Simulation summary

We ran r2SCAN on trigonal S2Se3TeZn6 (P3m1) and found that its atomic volume is 22.6 Å^3/atom. We ran r2SCAN on cubic NbPd2Sn (Fm-3m) and found that its theoretical band gap E_g is 0.00 eV. When trigonal C2Ge2TaV3 (P3m1) is calculated with r2SCAN+SOC, the atomic volume is 12.4 Å^3/atom. When trigonal Al5As3InSb3 (P3m1) is calculated with HSE06, the theoretical band gap E_g is 1.04 eV. When orthorhombic NY3Zn (Pmmm) (at the lattice parameters of MgY3N) is calculated with HSE12s, the theoretical band gap E_g is 0.00 eV. When GaAlBP3 (Imm2) is calculated with PBEsol, the hole effective mass (harmonic mean over directions) is 0.280 m₀, the shear modulus (VRH average) is 62.96 GPa, the Hill Young's modulus E_H is 157.3 GPa, the Hill-averaged Poisson ratio is 0.249 and the empirical-model Hv is 9.507 GPa. When trigonal AlAs2In2Sb (P3m1) is calculated with HSE06 (remark: without LO-TO splitting), the highest phonon wavenumber at q = 0 (without LO–TO splitting) is 324 cm⁻¹. When rhombohedral CrF6Pb (R-3) is calculated with SevenNet-0 (machine-learned potential) (remark: doubtful: it relaxed to a cell whose proportions differ from the given one's by over 8%), the bulk modulus B is 8 GPa. We ran r2SCAN on Ag2Pd3Sn2 (R3m) and found that its atomic volume is 18.3 Å^3/atom. We ran rev-vdW-DF2 on trigonal Se3TaTeW (P3m1) and found that its N(E) within ~0.2 eV of E_F is 0.564 states/eV per atom. We ran PBEsol on monoclinic Bi4MnRu (P2/m) (remark: not the ground state) and found that its bulk modulus B is 73 GPa. We ran r2SCAN+D3(BJ)+SOC on orthorhombic Br4FrRb3 (Cmmm) and found that its theoretical minimum direct band gap is 4.542 eV.